First-principles data

compound, symmetry, system, functional, computed energy gap [eV]
WZrS4, Cmm2, -, HSE06+D3(BJ), 0.0
Ag2CdSTe, P3m1, -, B3PW91, 0.9
Ag2ZnSiO4, Pc, "(010) biaxial strain, ε = +1.5%", hybrid DFT (HSE06), 2.2
AgIn2F7, R-3m, -1.5% strain applied along the [0001] axis, hybrid DFT (HSE06), 2.8